Simulation summary

According to r2SCAN meta-GGA, the (102) face of AuSc2 (Pnma, orthorhombic) has a work function Φ of 2.97 eV.